Formula  Symmetry  Case  Method  Remark  Result
FeSi₃  P4/nmm, No. 129  -  DFT (r2SCAN)  the magnetic order is undecided  magnetic moment 0.00 μB per atom
O₆TiY₃  Ia3̄, No. 206  -  r2SCAN+U  -  formation energy -3.72 eV per atom
Mg₂O  Fm3̄m, No. 225  -  DFT (r2SCAN)  -  volume 14.2 Å³ per atom
Bi₅In₁₀Nb₃Ni₁₅Zr₁₂ (114) surface  C2, No. 5  ISPIN = 1  DFT (r2SCAN)  -  surface energy 1.67 J/m²
(CH₃F)₂(Cl₂)  C2/m, No. 12  -  hybrid DFT (HSE06)  -  calculated band gap 4.55 eV
BaO₅RuSn  R3m, No. 160  -  DFT (r2SCAN)  -  density 7.08 g/cm³; energy above competing phases 63 meV/atom; cohesive energy 5.15 eV/atom; states at Fermi level 0.15 per eV per atom
HMn₂Ni₂  Cmce, No. 64  -  DFT (r2SCAN)  -  shear modulus 81 GPa; Young's modulus 204 GPa
CsGaPo₂  C2/c, No. 15  -  r2SCAN+rVV10  -  bulk modulus 18 GPa
half-Heusler BiNiY  F4̄3m, No. 216  -  DFT (r2SCAN)  -  bulk modulus 88 GPa
HfTcO4  P2/c  -  DFT (r2SCAN)  -  shear modulus 84 GPa; Young's modulus 224 GPa
Sr4Ru2TeO12  C2/m  (11-2) surface  DFT (r2SCAN)  may be polar  surface energy 0.83 J/m²
GeIr₂O₆  P4₂22, No. 93  ISPIN = 1  DFT (r2SCAN)  -  formation energy -0.99 eV per atom